Within DFT-LDA, a neutral Ga-on-Al antisite (site 2 of 2) in InGaAl2Sb4 in Amm2 (32-atom cell, from the pure elements) (remark: doubtful: it includes the strain energy of another functional's geometry) is found to have an E_f of 0.13 eV.
HfAs in R3m was studied in GGA-PBEsol, where its density of states N(E) averaged over approximately E_F ± 0.4 eV equals 0.281 states/eV per atom.
A Re atom occupying a Sr lattice site (Re_Sr) in SrSnO3 in Imma, orthorhombic (site fraction 1/8) was studied in MS-B86bl (remark: doubtful: the moment doesn't fit the electron count, so bands are partly filled on this k-mesh), where its total spin magnetic moment of the cell equals 3.963 μ_B and its maximum spin magnetic moment on a single atom equals 3.137 μ_B.
CsPbI3 in Cmcm, orthorhombic was studied in revM11, where its calculated band-gap energy equals 7.65 eV.